DFT results

Formula, Symmetry, Case, Method, Remark, Result
cubic TiIrPdCu, F-43m, -, DFT-PBEsol, without LO-TO splitting, highest zone-center phonon frequency 237 cm-1
trigonal Ru3Ir2Co (10-10), P-3m1, 4.6 Å film, DFT-r2SCAN, -, density of states within about 0.2 eV of the Fermi level 1.223 states/eV per atom; spin polarisation near the Fermi level -7.05 %; largest spin moment on one atom 2.042 μB